Calculations on the GaN/a-Hf$_{0.7}$Mg$_{0.3}$O$_{1.46}$N$_{0.16}$ interface with r2SCAN with hybrid band edges (remark: a learned potential made the glass; this method failed a lab check: barrier for electrons) yield a conduction band offset ΔE$_c$ (positive if lower in GaN) of 1.737 eV.
With r2SCAN+rVV10 with HSE06 band edges, we obtain for Pm$\bar{3}$m ScPd$_3$(110) on a Fm$\bar{3}$m SrF$_2$(110) substrate (remark: this method failed a lab check: a barrier's change between two metals on one substrate) an n-SBH of 1.95 eV and a p-SBH of 7.13 eV.